Computed values

Hf2Ti2BiSb (I4mm) by PBEsol → ρ 10.73 g/cm3, mean nearest-neighbor separation 2.839 angstrom, unit cell dimension a 3.954 angstrom, lattice parameter c 15.51 angstrom, mean bond length between the Hf site and its 5 nearest neighbours 2.904 angstrom
Y3SbO6 (R-3) by PBEsol → theoretical VBM–CBM gap 2.2 eV
Sc5Co4In (P4/mmm) by SevenNet-l3i5 (machine-learned potential) → enthalpy of formation -0.4 eV/atom
ScBi2SeS3Cl (Cm), biaxially strained by +1.5% in the (001) plane, cell otherwise fixed by r²SCAN → energy difference ΔE with respect to the unstrained lattice 3.642 meV per atom, mean in-plane normal stress in the tension-positive convention 1.615 GPa
SrPtIn (Pnma) by r²SCAN → density of states N(E) averaged over approximately E_F ± 0.4 eV 0.494 states/eV per atom
CuAl2-type dichromium boride, under uniaxial strain of +2% in the [001] direction by revTPSS → 589 nm reflectivity 59.27 %, refractive index at a wavelength of 589 nm 3.605, k at 589 nm 3.768, refractive index at a wavelength of 193 nm 1.289, k at 193 nm 2.401
ZrNb2VN4 (P2/m), ferromagnetic configuration by r²SCAN → magnetic moment 0.2 Bohr magnetons per atom
Nb5P (Cmmm) by PET-OMat-S (machine-learned potential) → average volume per atom 17 A^3/atom